Calculated properties

The reaction O-H* + Co(iPr-amd)2 → O-Co(iPr-amd)* + HiPr-amd (Co(iPr-amd)2 = bis(N,N'-diisopropylacetamidinato)cobalt) on a-SiO2 slab with 4.1 surface OH per nm² (A = 1.45 nm², P = 10 Pa) was studied in transition-state theory on ωB97M-V//r²SCAN+rVV10 (remark: r2SCAN+rVV10 missed its lab check on sticking probabilities; from a constrained structure, not a true saddle; its electronic state is in doubt; one patch of a glass that a learned potential made; the slab has a lower form; with estimated vibrations), where its log10 of the site-normalized net reaction rate in s⁻¹ at 150 °C, with competing channels neglected equals -0.6, its log10 of the site-normalized net reaction rate in s⁻¹ at 250 °C, with competing channels neglected equals 0.3, its log10 of the site-normalized net reaction rate in s⁻¹ at 350 °C, with competing channels neglected equals -0.6 and its log10 of the site-normalized net reaction rate in s⁻¹ at 450 °C, with competing channels neglected equals -1.6.
The reaction O-H* + HfCpCl3 → O-HfCl3* + CpH (HfCpCl3 = trichloro(cyclopentadienyl)hafnium) at a full inhibitor layer of butanethiol (bound by BuSH + OH* → C4H9S* + H2O; 3.3 per nm²) on a-HfO2 slab with 6.7 surface OH per nm² (A = 1.19 nm², P = 10 Pa) was studied in transition-state theory on HSE06-D3(BJ)//r²SCAN+rVV10 (remark: not checked against measurements; a surface atom is drawn up, over an unknown barrier; an unconfirmed saddle; one patch of a glass that a learned potential made; the separated products may be too high; with estimated vibrations), where its log10 of the site-normalized net reaction rate in s⁻¹ at 150 °C, with competing channels neglected equals -14.1, its log10 of the site-normalized net reaction rate in s⁻¹ at 250 °C, with competing channels neglected equals -9.3 and its log10 of the site-normalized net reaction rate in s⁻¹ at 350 °C, with competing channels neglected equals -7.9.
The reaction Hf(NMe2)4 → Hf(NMe2)3* + NMe2* (Hf(NMe2)4 = tetrakis(dimethylamido)hafnium) at a full inhibitor layer of butylsilane (bound by SiH3(nBu) → SiC4H11* + ½ H2; 4.7 per nm²) on bare W(110) (1.48 nm² cell, gas at 10 Pa) was studied in transition-state theory on optB88-vdW//r²SCAN+rVV10 (remark: not checked against measurements; from a constrained structure, not a true saddle; the final products' energy is unknown; with estimated vibrations), where its log10 of the site-normalized net reaction rate in s⁻¹ at 150 °C, with competing channels neglected equals -71.0, its log10 of the site-normalized net reaction rate in s⁻¹ at 250 °C, with competing channels neglected equals -58.8 and its log10 of the site-normalized net reaction rate in s⁻¹ at 350 °C, with competing channels neglected equals -50.5.
The reaction O-[C6H11]* + Hf(NMe2)4 → O-Hf(NMe2)3* + [C6H11]NMe2 (Hf(NMe2)4 = tetrakis(dimethylamido)hafnium) at a full inhibitor layer of 3-hexyne (bound by hexyne + H* → C6H11*; 3.1 per nm²) on TiN(111) with a full monolayer of O at the next-layer N lattice sites and 1/3 ML H bonded to O (A = 1.62 nm², P = 10 Pa) was studied in transition-state theory on rev-vdW-DF2//r²SCAN+rVV10 (remark: not checked against measurements; from a constrained structure, not a true saddle; other bonds change too; the final products' energy is unknown; with estimated vibrations), where its log10 of the site-normalized net reaction rate in s⁻¹ at 150 °C, with competing channels neglected equals -74.9, its log10 of the site-normalized net reaction rate in s⁻¹ at 250 °C, with competing channels neglected equals -61.6 and its log10 of the site-normalized net reaction rate in s⁻¹ at 350 °C, with competing channels neglected equals -52.5.
Within transition-state theory on optB88-vdW//r²SCAN+rVV10, the reaction [C4H9S]* + Ru(dmpd)2 → dmpd* + [C4H9S]Ru(dmpd) (Ru(dmpd)2 = bis(2,4-dimethylpentadienyl)ruthenium) at a full inhibitor layer of butanethiol (bound by BuSH → C4H9S* + ½ H2; 6.1 per nm²) on clean (111) facet of Cu (A = 1.48 nm², P = 10 Pa) (remark: not checked against measurements; a surface atom is drawn up, over an unknown barrier; an inhibitor lifts off the surface, over an unknown barrier; from a constrained structure, not a true saddle; includes a rearrangement of the surface; the final products' energy is unknown; with estimated vibrations) is found to have a log10 of the site-normalized net reaction rate in s⁻¹ at 150 °C, with competing channels neglected of -30.2, a log10 of the site-normalized net reaction rate in s⁻¹ at 250 °C, with competing channels neglected of -24.6 and a log10 of the site-normalized net reaction rate in s⁻¹ at 350 °C, with competing channels neglected of -20.7.
The reaction Ru(tmm)(CO)3 → Ru(tmm)(CO)2* + CO* (Ru(tmm)(CO)3 = tricarbonyl(trimethylenemethane)ruthenium) at a full inhibitor layer of phenylphosphonic acid (bound by PhPO3H2 → PC6H6O3* + ½ H2; 1.9 per nm²), less one molecule per cell, on clean (0001) facet of Ru (A = 1.57 nm², P = 10 Pa) was studied in transition-state theory on optB88-vdW//r²SCAN+rVV10 (remark: not checked against measurements; from a constrained structure, not a true saddle; no saddle was found; the product can fall back, so it assumes a further step that takes 1 s; with estimated vibrations), where its log10 of the site-normalized net reaction rate in s⁻¹ at 150 °C, with competing channels neglected equals 0.8, its log10 of the site-normalized net reaction rate in s⁻¹ at 250 °C, with competing channels neglected equals 0.7 and its log10 of the site-normalized net reaction rate in s⁻¹ at 350 °C, with competing channels neglected equals 0.6.